Computed values

bare TiN(100), reaction Y(MeCp)3 → C18H20Y* + H* (by C-H scission, on the surface's metal atoms; Y(MeCp)3 = tris(methylcyclopentadienyl)yttrium) at a full inhibitor layer of aniline (bound by aniline → C6H6N* + ½ H2; 4.5 per nm²), less one molecule per cell,, 1.78 nm² cell, gas at 10 Pa / transition-state theory on optB88-vdW//r2SCAN+rVV10 (remark: not checked against measurements; a higher saddle may lie on the way; assumes that the H is carried off; no saddle was found; other bonds change too; the products lie above the transition state; with estimated vibrations) / log10 of the net turnover frequency in s⁻¹ at 150 °C, neglecting competing reactions -8.9 / log10 of the net turnover frequency in s⁻¹ at 250 °C, neglecting competing reactions -7.4 / log10 of the net turnover frequency in s⁻¹ at 350 °C, neglecting competing reactions -6.4
clean Ru(0001), reaction HfCl4 → HfCl4* (between the inhibitors) at a full inhibitor layer of butyltrihydroxysilane (bound by Si(nBu)(OH)3 → SiC4H11O3* + ½ H2; 5.1 per nm²), less one molecule per cell,, 1.57 nm² cell / r2SCAN+rVV10 (remark: not checked against measurements; the reference layer relaxed to a lower form; the top may be a constrained point on the way into the layer) / TS energy relative to separated reactants 0.11 eV / activation barrier from the adsorbed state 0.58 eV
a-InGaZnO4 with a surface OH coverage of 6.9 per nm², reaction O-H* + MoF6 → O-MoF5* + HF (with that O pulled off the surface in the product's settled form), 1.16 nm² cell / ωB97M-V//r2SCAN+rVV10 (remark: r2SCAN+rVV10 missed its lab check on barriers; one patch of a glass that a learned potential made; other bonds change too; the slab has a lower form) / TS energy relative to separated reactants -1.15 eV
amorphous HfO2 with 6.7 OH per nm², reaction O-H* + Hf(NMe2)4 → O-Hf(NMe2)3* + HNMe2 (Hf(NMe2)4 = tetrakis(dimethylamido)hafnium) at a full inhibitor layer of butyl(dimethylamino)dimethylsilane (bound by SiMe2(nBu)(NMe2) + H* → SiC6H15* + C2H7N; 2.5 per nm²), less one molecule per cell,, 1.19 nm² cell, gas at 10 Pa / transition-state theory on optB88-vdW//r2SCAN+rVV10 (remark: not checked against measurements; one patch of a glass that a learned potential made; with estimated vibrations) / Arrhenius Ea of the reaction from the adsorbed state at 250 °C 0.05 eV / base-10 logarithm of the unimolecular rate constant from the adsorbed state in s⁻¹ at 250 °C 12.6 / log10 of the backward rate constant (s⁻¹) at 250 °C 7.5 / log10 of the reactive uptake coefficient at 250 °C -3.7